## N4ScZr4 [No. 12], (31-2) surface plane
DFT-r2SCAN results
surface energy per unit area: 1.56 J/m²

## O4Ti2V [No. 95]
r2SCAN+U results
net magnetization: 0.00 T